DFT results

Calculations on PbCdI4 (P2/m) with rev-vdW-DF2 yield a volume per atom of 39 Å^3/atom. Calculations on elemental bismuth (Pmma) with DFT (PBE) (remark: doubtful) yield a DOS near E_F (about ±0.4 eV) of 0.544 states/eV per atom. Calculations on CdMnS2 (Cm) with PBE0 yield a maximum spin magnetic moment on a single atom of 4.448 Bohr magnetons. With PBE+D3(BJ), we obtain for bismuth oxyselenide (I4/mmm) (+3% uniaxial strain along [001]) (remark: without LO-TO splitting) a maximum zone-center phonon frequency (no LO-TO splitting) of 442 1/cm. Calculations on GaAlN2 (R-3m) with PET-MAD-S 1.6 (machine-learned potential) yield a volume per atom of 9 Å^3/atom. With PBE+U, we obtain for Sr3CaCo2O6 (Cm) a total magnetic moment per atom of 0.0 Bohr magnetons per atom. Calculations on LaTi2SbO6 (Cm) with WC yield a DOS near E_F (about ±0.2 eV) of 0.126 states/eV per atom. Calculations on Na6Co2O5 (P4_2/mnm) with PBE+U yield a lattice parameter along the a axis of 6.037 Å and a unit-cell parameter c of 10.85 Å.